Calculations on a hafnium atom occupying a tantalum lattice site (next to 4 Ga, 8 Ta and 3 Zr) in Ga2 Ta3 Zr1 (Fmm2, orthorhombic) (1 out of 18) with HSEsol yield a mean density of states in a window of roughly ±0.4 eV centred on EF of 0.353 states/eV per atom.

Calculations on a lithium atom occupying a magnesium lattice site (site 2 of 3) in ordered Mg0.625Zn0.375O (P2/m, monoclinic) (1 out of 10) with HSE06 (remark: doubtful: it includes the strain energy of another functional's geometry) yield a substitutional energy of 4.16 eV.

With RPA@r2SCAN, we obtain for Hf1 Ir6 Ta1 (Fm-3m, cubic) a formation energy per atom of -0.80 eV per atom.

With PET-OMAD-S (machine-learned potential), we obtain for Nb1 Si2 Zr2 (P4/mbm, tetragonal) an elastic modulus C44 of 96.51 GPa, a νH of 0.264, an isotropic aggregate VP of 6.193 km/s, a transverse elastic wave velocity in the polycrystal of 3.505 km/s and a Debye temperature derived from elastic moduli of 448.7 K.

Calculations on a neutral hafnium antisite on the gallium site in Ga1 Hf1 N1 V1 (P-3m1, trigonal) (pure-element reservoirs, 32-atom supercell) with r2SCAN yield a formation enthalpy of 1.17 eV.

Calculations on Hf2 K1 La1 O6 (C2/m, monoclinic) with r2SCAN yield a theoretical density of 5.601 g/cm^3, a mean NN distance of 2.090 Å, a lattice parameter a of 11.81 Å, a b of 5.687 Å, a unit cell dimension c of 6.032 Å and a β angle of the conventional unit cell of 112.6 deg.

Calculations on a nickel atom occupying a silver lattice site in α′-Ag3In (8.33% Ni-doped) with r2SCAN yield a mean density of states in a window of roughly ±0.4 eV centred on EF of 0.333 states/eV per atom.

With PBEsol, we obtain for a (100)-oriented Ce2 H1 Li1 O3 surface (Immm, orthorhombic) (8.6 Å slab) a magnetic moment per atom of 0.25 μB per atom.

Calculations on a (100)-oriented yttrium sesquitelluride surface (Fddd, orthorhombic) (8.6 Å slab) with HSE06 yield an ionisation energy of 5.45 eV.

Calculations on a (11-20)-oriented slab of Al1 H1 Si1 Sr1 (about 8 Å thick, with bromine in place of the outermost hydrogen) with r2SCAN yield an ionisation energy of 4.52 eV.

With r2SCAN, we obtain for a neutral antimony antisite on the phosphorus site (site 1 of 2) in Ga7 P2 Sb5 (Cm, monoclinic) (cell size N_atoms = 42) an average outward relaxation of the first-neighbor shell around the defect of 0.199 Å and a maximum host-atom displacement Δr_max of 0.222 Å.

With PET-MAD-S 1.6 (machine-learned potential), we obtain for Ga1 N4 P1 Zn2 (I-4, tetragonal) (remark: without LO-TO splitting) a maximum zone-center phonon frequency (no LO-TO splitting) of 868 1/cm.

With PBEsol, we obtain for a (100)-oriented Cd3 Mg2 Se2 Te3 surface (Imm2, orthorhombic) (4.5 Å slab) a specific surface energy of 0.28 J m⁻².

Calculations on a neutral H interstitial in Au14ZnIn (P4/mmm) (32-atom cell, from the pure elements) with mBEEF (remark: doubtful: it includes the strain energy of another functional's geometry) yield a formation enthalpy of 0.79 eV.

Calculations on a molybdenum atom occupying a tantalum lattice site in wolframite-type scandium orthotantalate (1 out of 4) with PBEsol (remark: doubtful: two programs disagree under PBEsol) yield a maximum local spin moment of 0.769 Bohr magnetons.

Calculations on a neutral aluminum antisite on the zinc site in Al1 Pt1 Zn2 (P6_3/mmc, hexagonal) (pure-element reservoirs, 32-atom supercell) with HSE06 (remark: doubtful: it includes the strain energy of another functional's geometry) yield a formation enthalpy of -0.56 eV.